First-principles data

TASK gives a Ga vacancy near the amorphous SiO2/amorphous InGaZnO4 interface (distance from interface 1 into the amorphous InGaZnO4: 2.6 Å) (remark: one site in one model; the glass itself may hold the carrier; the defect moves or rebonds away from this site; includes a wider rearrangement of the stack; the same calculation in HSE06 missed its lab check) a +2/-1 trap level above the valence band edge of amorphous InGaZnO4 of 0.18 eV.
r2SCAN+rVV10 gives the etch step *Zr + *OH + HBr(g) → *Zr-Br + H2O(g) (HBr turning OH into H2O; once the site has reacted with 1 HBr) on pristine (001) facet of monoclinic-phase ZrO2 (lateral cell size: 1.07 nm²) (remark: the surface is metastable, as it has a lower form) a vacuum-aligned HOMO level of the starting slab of -7.57 eV and a pre-reaction lowest unoccupied energy level of the slab with respect to vacuum of -3.65 eV.